Calculated properties

clean GaN(101̄0) surface, reaction NH3(g) → NH2* + H* (dissociative adsorption; NH2 goes to the Ga atom and H to the N atom) at two bonded surface atoms (bare Ga and bare N), in-plane supercell area 1.32 nm²
functional: rev-vdW-DF2//r2SCAN+rVV10
remark: r2SCAN+rVV10 missed its lab check on barriers; a state may be no true minimum
activation energy for the back reaction: 1.09 eV

amorphous SiO₂ surface with an OH density of 4.1 nm⁻², reaction O-H* + Hf(MeCp)2Me(OMe) → O-Hf(MeCp)2Me* + MeOH (Hf(MeCp)2Me(OMe) = methoxo(methyl)bis(methylcyclopentadienyl)hafnium) at a full inhibitor layer of (dimethylamino)trimethylsilane (bound by SiMe3(NMe2) + H* → SiC3H9* + C2H7N; 2.8 per nm²), in-plane cell area 1.45 nm²
functional: ωB97M-V//r2SCAN+rVV10
remark: not checked against measurements; a spectator ligand has slipped on or left its metal; one patch of a glass that a learned potential made; the slab has a lower form
reaction energy to the adsorbed products, relative to the separated reactants: 1.98 eV

the antiphase boundary on (0 1 1) with displacement vector 1/2[1 0 0] in fluorite NiSi2
functional: r²SCAN
V_exc per unit area: 0.10 Å
minimum Si–Si separation: 2.41 Å
minimum Si–Ni separation: 2.31 Å
minimum Ni–Ni separation: 2.61 Å

gaseous F2, 10 Pa in 100 Pa of N2
functional: unimolecular rate theory on ωB97M(2)//PBE0-D3(BJ)
remark: the same calculation in ωB97M-V missed its lab check on main-group rates
log k upper limit (base 10, k in s⁻¹) for total one-step unimolecular decomposition at 100 °C: -13.1
log k upper limit (base 10, k in s⁻¹) for total one-step unimolecular decomposition at 200 °C: -8.9
log k upper limit (base 10, k in s⁻¹) for total one-step unimolecular decomposition at 300 °C: -6.2
log k upper limit (base 10, k in s⁻¹) for total one-step unimolecular decomposition at 400 °C: -4.2
lower bound on decomposition temperature T_dec, defined by a total one-step unimolecular rate of 0.01 s⁻¹: 575 °C

H-covered In0.5Ga0.5P(001)-2×2, band of the symmetric P-H stretch of PH2 bonded to P (one mode per cell) at the reacting site after the step PH3(g) + H* → PH2* + H2(g) (at a surface P atom; with one H on each dimer), 1.3 nm² per periodic cell
functional: PBEsol
remark: not checked against measurements; the product may have lower forms; rough, from few k-points
integrated IR absorption intensity per cell, summed over both in-plane polarisations: 4.4 km/mol

molecular H₂ at an interstitial site in a-InGaZnO₄
functional: HSE06 (relaxed in HSE06)
remark: a learned potential made the glass; not checked against measurements
site-to-site standard deviation of the lowest barrier for splitting H₂ into one metal-bonded hydrogen and a hydroxyl group in a single hop (sites beside voids, charge 0): 0.14 eV
σ of the lowest single-hop migration energy Em of H₂ over void-adjacent sites (q = 0): 0.53 eV

Al-doped m-HfO₂ (P21/c), 18.8 cat% Al, with 4.69% compensating O vacancies, zero pressure, one Hf₂₆Al₆O₆₁ SQS
functional: HSE06 on r2SCAN+rVV10 geometries
remark: not checked against measurements
calculated band gap (counting any defect levels): 5.61 eV

reaction Co(acac)* → Co* + acac* on Si-terminated CoSi2(111), acac: acetylacetonate
functional: RPBE//rev-vdW-DF2
remark: this method puts whole depositions too far uphill
ΔEr (each adsorbed species calculated separately): -0.18 eV

heavily niobium-doped SnO₂ (P42/mnm) with 3.12% tin-site substitution (8.6×10²⁰ cm⁻³), periodic charge-neutral doping, pristine r2SCAN lattice constants, SOC not included
functional: r²SCAN
remark: not checked against measurements; its carriers are neither clearly free nor bound
host-core-aligned shift of the valence band maximum (VBM) with doping: -0.020 eV
VBM spectral weight: 99 %
Nb character at the top of the valence band: 0.0 %
valence band edge spin splitting (minority minus majority): -0.001 eV
shift of the conduction band minimum on doping, referenced to the host atomic cores: 0.096 eV
retained spectral weight at the conduction band minimum (CBM): 96 %

β-Si₃N₄(0001) surface terminated with 6.0 OH nm⁻² and 6.0 NH nm⁻², reaction OH* + BuSH → SBu* + H2O (BuSH = butanethiol), in-plane cell area 1.50 nm²
functional: rev-vdW-DF2//r2SCAN+rVV10
remark: not checked against measurements; the slab has a lower form
reaction energy to the adsorbed products, relative to the separated reactants: 0.32 eV
net reaction energy with reactants and products at infinite separation: 0.76 eV
reaction energy from the separated reactants to the separated products, with the surface annealed: 0.33 eV
byproduct desorption energy, E_des: 0.44 eV

CH₃CH(CH₃)NC(CH₃)NC(CH₃)CH₃* dissociation to CH₃CH(CH₃)NC(CH₃)NC(CH₂)CH₃* + H* on the CoSi(100) surface exposing both Co and Si
functional: optB88-vdW//rev-vdW-DF2
remark: the same calculation in rev-vdW-DF2 missed its lab check
Ea from the adsorbed reactant: 0.39 eV
ETS relative to the gas-phase reactant: -2.37 eV

(110)-cut slab of B1-MgO (Fm-3m) with 10 cationic layers and vacuum on both sides, 2×2 lateral supercell (A = 50 Å²), top and bottom surfaces each carrying 2 NH₃
functional: PBEsol on r2SCAN+rVV10 geometries
remark: not checked against measurements
E_surf (mean of both faces, relative to the crystal and free NH3 at 0 K): 1.23 J m-2
energy relative to the bulk rock salt (Fm-3m) phase and free NH3 at 0 K: 190.4 meV per cation
integral adsorption energy per NH₃, starting from the uncovered film (negative for exothermic uptake): -1.755 eV

otherwise H-covered Si(001)-2×1, with one P atom just under the site, reaction SiH2Cl2(g) → SiH2Cl* + Cl* (dissociative adsorption) at the two atoms of one dimer (bare Si and bare Si), 2.36 nm² cell
functional: r2SCAN+rVV10
Si-Si internuclear distance across the new bond in the optimized product structure: 2.34 Å
interatomic distance of the newly created Cl-Si bond in the reaction product: 2.09 Å

theta-aluminium oxide (space group C2/m), diffusion of the Mg_{Al}-V_{Al} complex, path: the lowest for long-range travel along one line, charge -4
functional: r²SCAN
remark: a rival form or path lies close; the pair may not be bound; not checked against measurements
energy barrier to migration with the cell volume changed hydrostatically by -1.5%: 2.800 eV
energy barrier to migration with the cell volume changed hydrostatically by +1.5%: 2.460 eV
hopping barrier for (001) biaxial strain of -2%: 3.175 eV
hopping barrier for (001) biaxial strain of +2%: 2.008 eV
Em under [100] uniaxial stress at -1% strain: 2.637 eV
Em under [100] uniaxial stress at +1% strain: 2.617 eV

cubic diamond (carbon), substitutional I impurity, defects of charge +1, ignoring scattering from mobile carriers
functional: HSE06 (partly with r2SCAN force constants) + T-matrix and Boltzmann transport
remark: the same calculation in r2SCAN missed its lab check on dopants that give free carriers; from a small supercell, whose images affect the defect strongly; the force constants are rough
κ_lat(300 K) at a defect concentration of 1×10¹⁷ cm⁻³: 2560 W m-1 K-1
phonon heat conductivity for 1 × 10¹⁸ defects per cubic centimetre at room temperature: 2270 W m-1 K-1
lattice thermal conductivity at room temperature for a defect concentration of 1 × 10¹⁹ cm⁻³: 1320 W m-1 K-1
κ_latt(300 K) at a defect concentration of 1×10²⁰ cm⁻³: 374 W m-1 K-1

pair of bare Mo(110) and, as its reference, amorphous SiO₂ with 4.1 OH/nm², initial uptake of Mo(CO)6 after the inhibitor benzenethiol (100 Pa; a layer with a one-molecule gap in each cell wherever it stays), precursor gas at 10 Pa
functional: transition-state theory on optB88-vdW//r2SCAN+rVV10 (no better than guessing on published processes)
remark: r2SCAN+rVV10 missed its lab check on sticking probabilities; first steps on ideal surfaces, not a film's selectivity; one patch of a glass that a learned potential made; the slab has a lower form; this approach missed its lab check on selectivity; uptake on Mo(110) may be too high
orders of magnitude by which uptake on Mo(110) is faster than on SiO₂ at 150 °C: 7.1
orders of magnitude by which uptake on Mo(110) is faster than on SiO₂ at 250 °C: 6.6
orders of magnitude by which uptake on Mo(110) is faster than on SiO₂ at 350 °C: 6.2